First-principles data

Within HSE, a neutral H interstitial in Ba8ZnGa2 (space group P-1) (33-atom cell, from the pure elements) (remark: doubtful: it includes the strain energy of another functional's geometry) is found to have a ΔE$_{f}$ of -0.77 eV.

A neutral nitrogen-site vacancy (next to 3 Ti and 3 Zr) in Zr₂TiRuN₄ (space group P2₁/m, No. 11) (supercell size: 32 atoms, reference: pure elements) was studied in r²SCAN, where its ΔE$_{f}$ equals 3.61 eV.

Within r2SCAN+SOC, a neutral W-on-Ru antisite in NbWRuCo$_{5}$ (space group Pmm2) (32-atom cell, from the pure elements) (remark: doubtful: it includes the strain energy of another functional's geometry) is found to have a ΔE$_{f}$ of 0.92 eV.

A neutral Au self-interstitial in Sr$_{2}$Pd$_{3}$AuGa$_{4}$ (space group P$\bar{4}$m2) (30-atom cell, from the pure elements) was studied in GGA-PBEsol, where its ΔE$_{f}$ equals 0.76 eV.

Within optB88-vdW, a neutral C self-interstitial in Sn$_{5}$Ge$_{6}$C (space group Cm) (36-atom cell, from the pure elements) (remark: doubtful: it includes the strain energy of another functional's geometry) is found to have a ΔE$_{f}$ of 1.40 eV.

A neutral Cu interstitial in BaP2O4H4 (space group Ccce) (44-atom cell, from the pure elements) was studied in r2SCAN+rVV10, where its ΔE$_{f}$ equals 3.73 eV.

Within MACE-MPA-0 (machine-learned potential), a neutral Ga-on-Zr antisite in Zr$_{4}$CuGa (space group I422) (24-atom cell, from the pure elements) (remark: doubtful: it relaxed to a cell whose proportions differ from the given one's by over 8%) is found to have a ΔE$_{f}$ of 0.13 eV.

Within rVV10, a neutral Se vacancy (site 7 of 8) in TiSn2PtSe8 (space group P1) (24-atom cell, from the pure elements) is found to have a ΔE$_{f}$ of 1.60 eV.

Within HSE, a neutral Ge self-interstitial in La$_{3}$Pt$_{4}$Ge$_{4}$ (space group Immm) (33-atom cell, from the pure elements) (remark: doubtful: it includes the strain energy of another functional's geometry) is found to have a ΔE$_{f}$ of 1.65 eV.

A neutral vacant W site (next to 4 Mo and 4 W) in NbW$_{3}$Mo$_{2}$ (space group P4/mmm) (24-atom cell, from the pure elements) was studied in GGA-PBEsol, where its ΔE$_{f}$ equals 4.22 eV.

Within HSE, the neutral H interstitial in Lu$_{2}$GeSiO$_{7}$ (space group Cm) (33-atom cell, from the pure elements) is found to have a ΔE$_{f}$ of 2.97 eV.

A neutral La-on-Ca antisite in CaLaPTe (space group R3m) (28-atom cell, from the pure elements) was studied in BEEF-vdW (remark: doubtful), where its ΔE$_{f}$ equals -0.29 eV.

Within BEEF-vdW, the neutral B interstitial in Ta$_{3}$Ru$_{4}$Cu (space group Pmmm) (32-atom cell, from the pure elements) (remark: doubtful: it includes the strain energy of another functional's geometry) is found to have a ΔE$_{f}$ of 0.91 eV.

A neutral vacant Zn site (site 2 of 3) in Sr$_{4}$Zn$_{3}$Si (space group Pmm2) (32-atom cell, from the pure elements) was studied in BEEF-vdW (remark: doubtful: it includes the strain energy of another functional's geometry), where its ΔE$_{f}$ equals 1.01 eV.

A neutral P vacancy (site 4 of 6) in Ga4P3As (space group Pm) (32-atom cell, from the pure elements) was studied in r²SCAN, where its ΔE$_{f}$ equals 3.63 eV.

A neutral Mg vacancy (next to 3 S and 1 Se) in Mg3Zn4S2Se5 (space group R3m) (42-atom cell, from the pure elements) was studied in r²SCAN, where its ΔE$_{f}$ equals 6.35 eV.